Ga₂SeS, nanosheet by MS2 (remark: doubtful) → valence band maximum below the vacuum level 6.10 eV